Calculations on Al₂MgO₆Te (C2/c) (temp. 600 K) with r2SCAN meta-GGA yield a κ_L along a in a single 100 nm grain of 3.3 W/mK, a phonon thermal conductivity in the b direction inside one 100 nm grain of 2.8 W/mK and a c-axis lattice thermal conductivity of a single 100 nm grain of 4.7 W/mK.
With r2SCAN+U, we obtain for FeMg₇O₁₆Si₄ (P1̄) a F_vib(50 K) of 86 meV per atom, a F_vib(100 K) of 85 meV per atom, a F_vib(200 K) of 80 meV per atom, a F_vib(298 K) of 69 meV per atom, a F_vib(600 K) of 2 meV per atom and a F_vib(1000 K) of -139 meV per atom.